DFT results

[TPSSh] PbHg2S2Se (Cmc21, #36): calculated band gap = 2.01 eV
[PBEsol] RuAgF6 (R-3, #148): calculated band gap = 0.53 eV
[LDA] ordered Zr0.5Ti1.5Si (Fmm2, #42): calculated band gap = 0.00 eV
[PBEsol] ordered Ba0.5Ca1.5SnSb2 (C2, #5), pressurized to 1 GPa: calculated band gap = 0.00 eV
[HISS] Ni4CuSn2Sb (I4/mmm, #139): calculated band gap = 0.00 eV
[MS2] Au2CdSiS3Te (Cm, #8): calculated band gap = 0.45 eV
[B3LYP] KAu2P (I-42d, #122), (001)-plane biaxial strain: +1.5%: calculated band gap = 2.06 eV
[r²SCAN+rVV10] HfMo2Se2Te4 (P3m1): calculated band gap = 0.00 eV